Relaxed structures from a DFT study of Fe on W's site at the 1/2⟨111⟩ 71° mixed dislocation in W (Im-3m)

They can include metastable forms and reference structures, such as a clean host or a free molecule. Learned potentials proposed many of the starting structures, and made any amorphous part.

The defect in the dipole's cell (FeW608, net moment 0.9 μB), relaxed in PBEsol with the first 417 atoms held:
609
Lattice="37.532 0 -0.4553 1.2473 31.2353 0.4388 0 0 8.1959" pbc="T T T"
W 36.922 8.81 -0.157
W 33.022 10.916 -0.154
W 36.726 13.341 -0.213
W 25.342 1.913 -0.13
W 33.29 2.059 -0.055
W 29.279 4.149 -0.1
W 21.42 4.219 -0.142
W 37.208 4.397 -0.07
W 25.363 6.362 -0.116
W 33.159 6.452 -0.11
W 17.566 6.561 -0.118
W 29.231 8.595 -0.12
W 21.526 8.669 -0.101
W 25.385 10.83 -0.106
W 17.797 11.057 -0.054
W 37.399 0.061 0.01
W 13.908 8.953 -0.039
W 6.756 9.249 0.12
W 10.371 11.446 0.058
W 6.653 13.708 0.131
W 2.994 11.273 0.212
W 3.523 6.744 0.343
W 3.838 2.419 0.469
W 7.911 0.322 0.568
W 7.907 4.784 0.565
W 15.943 0.062 0.672
W 20.04 2.066 0.737
W 11.978 2.424 0.666
W 35.546 11.012 0.735
W 27.98 1.911 0.811
W 24.043 4.155 0.781
W 31.907 4.207 0.823
W 16.131 4.413 0.751
W 27.957 6.356 0.797
W 20.171 6.474 0.792
W 35.771 6.537 0.798
W 12.288 6.76 0.789
W 24.091 8.611 0.802
W 31.803 8.641 0.783
W 16.423 8.842 0.838
W 27.934 10.818 0.79
W 20.313 10.959 0.836
W 35.968 2.169 0.872
W 12.826 11.303 0.92
W 16.62 13.393 0.892
W 9.076 9.259 1.008
W 9.16 13.718 0.997
W 12.926 15.843 0.955
W 9.161 18.182 1.005
W 5.337 20.39 1.029
W 12.977 20.359 0.983
W 1.452 22.523 1.033
W 9.16 22.655 1.008
W 13.052 24.835 1.013
W 5.264 24.85 1.003
W 1.271 26.945 0.972
W 9.16 27.111 1.008
W 5.193 29.272 0.968
W 13.122 29.267 1.047
W 5.451 11.428 1.072
W 1.678 13.475 1.123
W 5.385 15.907 1.051
W 1.591 18.018 1.079
W 1.912 8.925 1.174
W 2.36 4.516 1.311
W 6.277 6.861 1.318
W 33.258 31.059 1.315
W 2.561 0.18 1.399
W 6.558 2.53 1.437
W 37.383 29.07 1.386
W 10.575 0.283 1.526
W 37.806 20.226 1.523
W 37.581 24.701 1.46
W 14.682 2.297 1.61
W 10.719 4.663 1.593
W 34.229 13.221 1.635
W 37.92 15.684 1.569
W 22.698 1.971 1.667
W 30.627 1.967 1.747
W 26.66 4.128 1.707
W 18.784 4.309 1.671
W 34.549 4.293 1.742
W 22.768 6.404 1.702
W 30.556 6.389 1.712
W 14.949 6.658 1.708
W 26.66 8.584 1.707
W 18.968 8.748 1.732
W 34.368 8.715 1.682
W 30.483 10.849 1.685
W 22.843 10.88 1.731
W 11.452 9.096 1.848
W 15.3 11.17 1.795
W 19.111 13.28 1.779
W 15.421 15.735 1.838
W 7.911 11.514 1.931
W 11.654 13.638 1.864
W 7.902 15.95 1.929
W 11.69 18.141 1.892
W 15.507 20.279 1.878
W 7.886 20.421 1.924
W 4.017 22.598 1.932
W 11.729 22.629 1.912
W 15.649 24.765 1.923
W 7.863 24.883 1.917
W 3.912 27.032 1.891
W 11.777 27.084 1.933
W 7.839 29.327 1.903
W 4.376 9.074 2.019
W 4.16 13.613 1.998
W 4.102 18.114 1.963
W 15.78 29.173 1.978
W 19.877 31.177 2.043
W 0.517 11.131 2.072
W 0.861 6.637 2.158
W 35.952 31.177 2.249
W 5.245 0.282 2.342
W 1.129 2.289 2.257
W 5.096 4.655 2.27
W 9.261 2.533 2.429
W 13.256 0.18 2.469
W 17.369 2.176 2.541
W 9.531 6.867 2.54
W 36.726 13.341 2.519
W 25.342 1.913 2.602
W 29.279 4.149 2.632
W 21.42 4.219 2.59
W 13.451 4.529 2.555
W 25.363 6.362 2.616
W 33.159 6.452 2.622
W 17.566 6.561 2.614
W 29.231 8.595 2.612
W 21.526 8.669 2.631
W 36.922 8.81 2.575
W 25.385 10.83 2.626
W 33.022 10.916 2.578
W 37.399 0.061 2.742
W 33.29 2.059 2.677
W 37.208 4.397 2.662
W 13.908 8.953 2.693
W 17.797 11.057 2.678
W 14.137 13.515 2.74
W 10.371 11.446 2.79
W 10.42 15.925 2.807
W 14.206 18.062 2.78
W 6.628 18.173 2.849
W 10.435 20.409 2.82
W 6.588 22.644 2.835
W 14.294 22.57 2.815
W 2.66 24.786 2.824
W 10.456 24.877 2.831
W 6.541 27.09 2.815
W 2.529 29.18 2.769
W 10.478 29.326 2.844
W 6.756 9.249 2.852
W 2.994 11.273 2.944
W 6.653 13.708 2.863
W 2.88 15.809 2.904
W 2.798 20.323 2.869
W 14.401 27.02 2.856
W 18.451 29.062 2.905
W 3.523 6.744 3.075
W 3.838 2.419 3.201
W 7.911 0.322 3.3
W 7.907 4.784 3.297
W 15.943 0.062 3.404
W 11.978 2.424 3.398
W 27.98 1.911 3.543
W 20.04 2.066 3.469
W 24.043 4.155 3.513
W 16.131 4.413 3.483
W 27.957 6.356 3.529
W 20.171 6.474 3.524
W 35.771 6.537 3.53
W 12.288 6.76 3.521
W 24.091 8.611 3.534
W 31.803 8.641 3.515
W 27.934 10.818 3.522
W 35.546 11.012 3.467
W 35.968 2.169 3.604
W 31.907 4.207 3.555
W 16.423 8.842 3.57
W 20.313 10.959 3.568
W 16.62 13.393 3.624
W 9.076 9.259 3.741
W 12.826 11.303 3.652
W 9.16 13.718 3.729
W 12.926 15.843 3.687
W 9.161 18.182 3.737
W 12.977 20.359 3.715
W 9.16 22.655 3.74
W 13.052 24.835 3.745
W 5.264 24.85 3.735
W 1.271 26.945 3.704
W 9.16 27.111 3.74
W 5.193 29.272 3.7
W 5.451 11.428 3.804
W 5.385 15.907 3.783
W 1.591 18.018 3.811
W 5.337 20.39 3.761
W 1.452 22.523 3.765
W 13.122 29.267 3.779
W 1.912 8.925 3.906
W 1.678 13.475 3.855
W 2.36 4.516 4.043
W 6.277 6.861 4.05
W 33.258 31.059 4.047
W 2.561 0.18 4.131
W 37.383 29.07 4.118
W 6.558 2.53 4.169
W 37.581 24.701 4.192
W 10.576 0.283 4.258
W 14.682 2.297 4.342
W 10.719 4.663 4.325
W 37.92 15.684 4.301
W 37.806 20.226 4.255
W 22.698 1.971 4.399
W 26.66 4.128 4.439
W 18.784 4.309 4.403
W 22.768 6.404 4.434
W 30.556 6.389 4.444
W 14.949 6.658 4.44
W 26.66 8.584 4.439
W 34.368 8.715 4.414
W 30.483 10.849 4.417
W 34.229 13.221 4.367
W 30.627 1.967 4.479
W 34.549 4.293 4.474
W 18.968 8.748 4.464
W 22.843 10.88 4.463
W 15.3 11.17 4.526
W 19.111 13.28 4.511
W 11.452 9.096 4.58
W 11.655 13.638 4.596
W 15.421 15.735 4.57
W 11.69 18.141 4.624
W 15.507 20.279 4.61
W 11.729 22.629 4.644
W 7.863 24.883 4.649
W 3.912 27.032 4.623
W 7.839 29.327 4.635
W 7.911 11.514 4.663
W 4.16 13.613 4.73
W 7.902 15.95 4.661
W 4.102 18.114 4.695
W 7.886 20.421 4.656
W 4.017 22.598 4.664
W 15.649 24.765 4.655
W 11.777 27.084 4.665
W 15.78 29.173 4.71
W 4.376 9.074 4.751
W 0.517 11.131 4.804
W 19.877 31.177 4.775
W 0.861 6.637 4.89
W 1.129 2.289 4.989
W 5.096 4.655 5.002
W 35.952 31.177 4.981
W 5.245 0.282 5.074
W 13.256 0.18 5.201
W 9.261 2.533 5.161
W 25.342 1.913 5.334
W 17.369 2.176 5.273
W 21.42 4.219 5.322
W 13.451 4.529 5.287
W 25.363 6.362 5.348
W 17.566 6.561 5.346
W 9.53 6.866 5.272
W 29.231 8.595 5.344
W 36.922 8.81 5.307
W 33.022 10.916 5.31
W 36.726 13.341 5.251
W 33.29 2.059 5.409
W 29.279 4.149 5.364
W 37.207 4.397 5.394
W 33.159 6.452 5.354
W 21.526 8.669 5.363
W 13.908 8.953 5.425
W 25.385 10.83 5.358
W 17.797 11.057 5.41
W 37.399 0.061 5.474
W 10.371 11.446 5.522
W 14.137 13.515 5.472
W 10.42 15.925 5.539
W 14.206 18.062 5.511
W 14.294 22.57 5.547
W 6.541 27.09 5.547
W 2.529 29.18 5.501
W 6.756 9.249 5.584
W 6.653 13.708 5.595
W 2.88 15.809 5.636
W 6.628 18.173 5.581
W 2.798 20.323 5.601
W 10.435 20.409 5.552
W 6.588 22.644 5.567
W 2.66 24.786 5.556
W 10.456 24.877 5.563
W 14.401 27.02 5.588
W 18.451 29.062 5.637
W 10.478 29.326 5.576
W 2.994 11.273 5.676
W 3.523 6.744 5.807
W 3.838 2.419 5.933
W 7.911 0.322 6.032
W 7.907 4.784 6.029
W 15.943 0.062 6.136
W 11.978 2.424 6.13
W 20.04 2.066 6.201
W 24.043 4.155 6.245
W 16.131 4.413 6.215
W 31.803 8.641 6.246
W 35.546 11.012 6.199
W 27.98 1.911 6.275
W 35.968 2.169 6.336
W 31.907 4.207 6.287
W 27.957 6.356 6.261
W 20.171 6.474 6.256
W 35.771 6.537 6.262
W 12.288 6.76 6.253
W 24.091 8.611 6.266
W 16.423 8.842 6.302
W 27.934 10.818 6.254
W 20.313 10.959 6.3
W 12.826 11.303 6.384
W 16.62 13.393 6.356
W 12.926 15.843 6.419
W 12.977 20.359 6.447
W 1.271 26.945 6.436
W 5.193 29.272 6.432
W 9.076 9.26 6.472
W 5.451 11.428 6.536
W 9.16 13.718 6.46
W 5.385 15.907 6.515
W 1.591 18.018 6.543
W 9.161 18.182 6.469
W 5.337 20.39 6.493
W 1.452 22.523 6.497
W 9.16 22.655 6.472
W 13.052 24.835 6.477
W 5.264 24.85 6.467
W 9.16 27.111 6.472
W 13.122 29.267 6.511
W 1.912 8.925 6.638
W 1.678 13.475 6.587
W 2.36 4.516 6.775
W 6.277 6.861 6.782
W 33.258 31.059 6.779
W 2.561 0.18 6.863
W 6.558 2.53 6.901
W 37.581 24.701 6.924
W 37.383 29.07 6.85
W 10.575 0.283 6.99
W 37.92 15.684 7.033
W 37.806 20.226 6.987
W 22.698 1.971 7.132
W 14.682 2.297 7.074
W 18.784 4.309 7.135
W 10.719 4.663 7.057
W 34.368 8.715 7.146
W 30.483 10.849 7.149
W 34.229 13.221 7.099
W 30.627 1.967 7.211
W 26.66 4.128 7.171
W 34.549 4.293 7.206
W 22.768 6.404 7.166
W 30.556 6.389 7.176
W 14.949 6.658 7.172
W 26.66 8.584 7.171
W 18.968 8.748 7.196
W 22.843 10.88 7.195
W 19.111 13.28 7.243
W 11.452 9.096 7.312
W 15.3 11.17 7.259
W 11.654 13.638 7.328
W 15.421 15.735 7.302
W 15.507 20.279 7.342
W 7.911 11.514 7.395
W 7.902 15.95 7.393
W 4.102 18.114 7.427
W 11.69 18.141 7.356
W 7.886 20.421 7.388
W 4.017 22.598 7.396
W 11.729 22.629 7.376
W 15.649 24.765 7.387
W 7.863 24.883 7.381
W 3.912 27.032 7.355
W 11.777 27.084 7.397
W 15.78 29.173 7.442
W 7.839 29.327 7.367
W 4.376 9.074 7.483
W 0.517 11.131 7.536
W 4.16 13.613 7.462
W 19.877 31.177 7.507
W 0.861 6.637 7.622
W 1.129 2.289 7.721
W 5.096 4.655 7.734
W 35.952 31.177 7.713
W 5.245 0.282 7.806
W 13.256 0.18 7.933
W 9.261 2.532 7.893
W 17.369 2.176 8.005
W 13.451 4.529 8.019
W 9.531 6.866 8.004
W 14.137 13.515 8.204
W 14.206 18.062 8.244
W 2.529 29.18 8.234
W 10.42 15.925 8.271
W 6.628 18.173 8.313
W 2.798 20.323 8.333
W 10.435 20.409 8.284
W 6.588 22.644 8.299
W 14.294 22.57 8.279
W 2.66 24.786 8.288
W 10.456 24.877 8.295
W 14.401 27.02 8.32
W 6.541 27.09 8.279
W 10.478 29.326 8.308
W 2.88 15.809 8.368
W 18.451 29.062 8.369
W 29.192 13.068 -0.137
W 21.614 13.178 -0.066
W 26.41 24.3 0.195
W 22.391 26.696 0.164
W 22.57 31.051 0.247
W 26.567 28.694 0.295
W 30.575 30.958 0.374
W 30.73 26.589 0.453
W 34.693 28.951 0.457
W 35.291 20.115 0.639
W 34.956 24.601 0.555
W 31.717 13.129 0.75
W 35.43 15.558 0.688
W 31.651 17.642 0.711
W 31.366 22.189 0.669
W 24.13 13.097 0.821
W 27.918 15.292 0.782
W 24.163 17.595 0.846
W 27.893 19.735 0.764
W 24.383 22.128 0.833
W 20.399 15.504 0.875
W 16.71 17.961 0.935
W 20.524 20.069 0.916
W 16.856 22.492 0.982
W 20.889 24.578 1.006
W 17.04 26.929 1.043
W 25.133 26.541 1.129
W 21.147 28.935 1.106
W 25.247 30.951 1.192
W 29.266 28.709 1.286
W 29.536 24.381 1.412
W 33.461 26.724 1.405
W 33.875 22.321 1.53
W 34.134 17.773 1.588
W 30.345 19.838 1.627
W 26.66 13.057 1.708
W 30.434 15.339 1.66
W 26.659 17.526 1.71
W 26.721 21.972 1.672
W 22.894 15.395 1.757
W 19.202 17.847 1.82
W 22.994 19.931 1.789
W 19.404 22.398 1.875
W 23.559 24.464 1.929
W 19.698 26.823 1.964
W 23.86 28.795 2.055
W 27.909 30.915 2.149
W 27.926 26.454 2.165
W 31.984 28.823 2.248
W 36.145 26.841 2.33
W 36.421 22.429 2.413
W 32.295 24.495 2.371
W 32.937 15.438 2.539
W 36.622 17.901 2.471
W 32.806 19.982 2.495
W 29.192 13.069 2.596
W 25.4 15.312 2.638
W 29.161 17.543 2.575
W 25.443 19.786 2.649
W 29.021 21.998 2.596
W 21.614 13.177 2.665
W 17.91 15.621 2.723
W 21.683 17.722 2.704
W 21.925 22.283 2.746
W 18.027 20.185 2.768
W 18.262 24.677 2.832
W 26.342 24.351 2.942
W 22.389 26.697 2.897
W 26.566 28.698 3.026
W 22.57 31.051 2.978
W 30.575 30.958 3.106
W 30.728 26.584 3.183
W 34.692 28.951 3.189
W 34.957 24.601 3.286
W 35.43 15.558 3.42
W 31.651 17.641 3.443
W 35.292 20.114 3.37
W 31.41 22.178 3.42
W 31.717 13.129 3.482
W 27.918 15.291 3.512
W 27.894 19.734 3.509
W 24.131 13.099 3.552
W 20.399 15.505 3.607
W 24.166 17.6 3.58
W 20.524 20.071 3.649
W 24.371 22.127 3.586
W 16.71 17.961 3.667
W 16.857 22.492 3.714
W 20.886 24.578 3.739
W 17.04 26.929 3.775
W 21.147 28.934 3.838
W 25.138 26.544 3.876
W 25.248 30.951 3.924
W 29.264 28.708 4.016
W 29.552 24.376 4.144
W 33.463 26.724 4.135
W 34.133 17.773 4.32
W 33.891 22.318 4.264
W 26.659 13.057 4.441
W 30.434 15.341 4.392
W 26.658 17.523 4.446
W 30.348 19.829 4.37
W 22.893 15.393 4.489
W 22.996 19.935 4.525
W 26.713 21.954 4.457
W 19.201 17.848 4.553
W 19.412 22.398 4.608
W 23.562 24.469 4.663
W 19.699 26.823 4.696
W 23.857 28.8 4.788
W 27.928 26.447 4.901
W 27.909 30.914 4.882
W 31.983 28.823 4.979
W 36.423 22.428 5.146
W 32.301 24.497 5.103
W 36.145 26.841 5.062
W 36.622 17.901 5.203
W 32.807 19.979 5.23
W 29.192 13.068 5.327
W 32.937 15.437 5.271
W 29.162 17.537 5.308
W 21.614 13.177 5.397
W 25.4 15.313 5.369
W 21.684 17.724 5.436
W 25.443 19.789 5.396
W 29.004 22.012 5.351
W 17.91 15.62 5.454
W 18.027 20.185 5.499
W 21.944 22.287 5.487
W 18.261 24.677 5.563
W 22.393 26.696 5.631
W 26.383 24.287 5.704
W 22.569 31.053 5.711
W 26.568 28.696 5.76
W 30.575 30.958 5.838
W 30.737 26.592 5.912
W 34.693 28.951 5.921
W 34.958 24.601 6.019
W 35.293 20.113 6.103
W 31.717 13.129 6.214
W 27.918 15.292 6.246
W 35.429 15.558 6.152
W 31.651 17.643 6.178
W 27.888 19.743 6.241
W 31.404 22.181 6.151
W 24.131 13.098 6.285
W 20.399 15.505 6.339
W 24.164 17.598 6.312
W 24.443 22.156 6.343
W 16.71 17.961 6.398
W 20.526 20.072 6.381
W 16.857 22.492 6.445
W 20.889 24.578 6.471
W 17.04 26.929 6.507
W 25.144 26.537 6.604
W 21.148 28.935 6.57
W 29.265 28.708 6.748
W 25.248 30.95 6.656
W 29.581 24.389 6.875
W 33.463 26.725 6.868
W 33.887 22.319 6.998
W 30.434 15.339 7.124
W 34.134 17.774 7.053
W 30.337 19.842 7.102
W 26.66 13.058 7.172
W 22.893 15.392 7.221
W 26.657 17.525 7.177
Fe 26.694 21.824 7.168
W 19.201 17.848 7.284
W 23.002 19.941 7.252
W 19.406 22.398 7.338
W 23.574 24.459 7.391
W 19.699 26.823 7.428
W 23.857 28.799 7.518
W 27.935 26.447 7.629
W 27.909 30.915 7.614
W 31.984 28.823 7.712
W 32.3 24.497 7.84
W 36.144 26.841 7.794
W 36.622 17.901 7.935
W 36.421 22.429 7.878
W 32.937 15.438 8.003
W 29.161 17.541 8.039
W 32.803 19.984 7.961
W 28.914 22.052 8.014
W 25.401 15.313 8.101
W 25.448 19.801 8.112
W 17.91 15.62 8.186
W 21.684 17.725 8.166
W 18.026 20.184 8.231
W 21.924 22.284 8.21
W 18.261 24.678 8.295
